Calculated properties

r2SCAN meta-GGA gives RhPb₂ deposited on Si(111) an areal energy density of the interface of -0.05 J m-2.

r2SCAN meta-GGA predicts that Ti₃Pt deposited on Ga₂AsSb(110) has an areal energy density of the interface of 0.34 J m-2.